DFT results

Formula, Space group, Case, Theory, Result
Na2CaGeBr6, R3, "Te substituting for Br (site 1 of 2), 1 in 18", revPBE0, calculated widest band gap in the vicinity of the Fermi level 2.359 eV; calculated HOMO-LUMO energy gap ΔEHL 2.139 eV; net magnetic moment of the simulation cell (spin only) 1 Bohr magnetons; largest on-site spin moment 0.558 Bohr magnetons
KGaCr2O8, C2/m, "neutral K interstitial, 36-atom cell", r²SCAN+rVV10, calculated widest band gap in the vicinity of the Fermi level 2.436 eV; calculated HOMO-LUMO energy gap ΔEHL 0.000 eV
Ag2MgSe4Sn, I-42m, "As on the Se site (As_Se), 25% As doping", HSE06, calculated widest band gap in the vicinity of the Fermi level 0.310 eV; calculated HOMO-LUMO energy gap ΔEHL 0.000 eV
HfMgO6Sc2, R3, -, PBEsol, calculated widest band gap in the vicinity of the Fermi level 4.569 eV; calculated HOMO-LUMO energy gap ΔEHL 4.569 eV